compound, space group, system, method, remark, theoretical energy gap [eV], measured
ordered In₀.₅Ga₁.₅O₃, Cm, ε_biax = -0.8% in the (100) plane, HSE06@PBE, -, 3.2, In0.5Ga1.5O3 (alloy): band gap 4.55 eV (film)
CaCdAsI, Pmm2, +3% uniaxial strain along [001], HSE06@PBE, -, 1.6, -
MnFeCo₆, P4/mmm, ε_biax = +1.6% in the (110) plane, vdW-DF-cx, doubtful, 0.0, -
PbSiCl₆, C2, [100] axis strained uniaxially by +1.2%, HSE06@PBE, -, 4.6, -
Al₃SbAs₂, P3m1, -, HSE06@PBE, -, 1.2, -
In₂SbCl, Pmn2₁, "uniaxial [010] strain of +2%, laterally clamped", HSE06@PBE, -, 0.5, -
GeTe (germanium telluride), P6₃mc, -, LDA, -, 0.2, "GeTe (R3m): optical gap 0.8 eV (crystalline, approximate absorption edge, probably Burstein-shifted above the true gap)"
Hf₂SnS₆, -, nanosheet, HSE06, -, 1.9, -